Crystal, Space group, Functional, Formation energy [eV atom⁻¹]
Hg₃Cd₃SSe₅, P3m1, PBEsol, -0.38